DFT results

## α-cristobalite SiO2(101) with 4.9 single silanols per nm², Sn atom (in C4H12N2Sn; bonded to 2 N, and to O of the surface) of the adsorbed product of the step O-Sn(NMe2)3* + H → O-Sn(NMe2)2* + HNMe2 (earlier: Sn(NMe2)4 binds at O-H and loses NMe2 as HNMe2), coverage 0.61 per nm²
HSE06 ΔSCF on r2SCAN+rVV10 geometries results
remark: its lab check passed, but had no case like this; its calibration, in a metal, may not carry over; the product may have lower forms
BE(Sn 3d5/2) relative to E_vac of the surface prior to adsorption (single-line experimental calibration): 492.03 eV

## Si(100)(2×1) with 0.5 ML OH and 0.5 ML H paired on each dimer, with OH confined to one side of the row, Sn atom (in C6H19N3Sn; bonded to 3 N, and to Si of the surface) of reacted Sn(NMe2)4 (split into C6H19N3Sn (with H from the slab, on Si) and C2H6N (on Si)), θ = 0.85 nm⁻²
PBEsol ΔSCF on r2SCAN+rVV10 geometries results
remark: its lab check passed, but had no case like this; its calibration, in a metal, may not carry over; other products may be lower
BE(Sn 3d5/2) relative to E_vac of the surface prior to adsorption (single-line experimental calibration): 490.85 eV

## hydroxylated rutile SnO2(110), with 4.7 terminal OH and 4.7 bridging OH per nm²
r2SCAN ΔSCF on r2SCAN+rVV10 geometries results
remark: its lab check passed, but had no case like this; its calibration, in a metal, may not carry over
Sn 3d5/2 core-level binding energy of an interior atom about 7 Å below the surface (relative to vacuum, calibrated against one experimental peak): 492.10 eV

## hydroxylated α-Al2O3(0001), with 15.3 bridging OH per nm², Sn atom (bonded to 4 F, and to 2 O of the surface) of intact adsorbed SnF4, coverage 0.73 per nm²
HSE06 ΔSCF on r2SCAN+rVV10 geometries results
remark: its lab check passed, but had no case like this; its calibration, in a metal, may not carry over; at best metastable, as a reacted form is lower; a bond of the surface opens
BE(Sn 3d5/2) relative to E_vac of the surface prior to adsorption (single-line experimental calibration): 491.36 eV

## clean Ir(111), Sn atom (bonded to 4 N, and to 2 Ir of the surface) of intact adsorbed Sn(NMe2)4, θ = 0.98 nm⁻²
RPBE ΔSCF on r2SCAN+rVV10 geometries results
remark: its lab check passed, but had no case like this; partly dissociated, with a bond stretched by over 18%; its calibration, in a metal, may not carry over; at best metastable, as a reacted form is lower
Sn 3d5/2 core-electron binding energy (CEBE) from EF on a scale anchored to one measured line: 485.04 eV